Computed values

crystal  space group  method  D_calc [g/cm3]  nearest-neighbor distance averaged over all atoms [Å]  length of lattice vector a [Å]  b-axis lattice constant [Å]  cell parameter along the c axis [Å]  mean separation ⟨d⟩ between silicon and its 4 closest neighbors [Å]
Ge₂HfSiN₄O₂  P1  PBEsol  4.959  1.756  5.175  5.670  5.677  1.710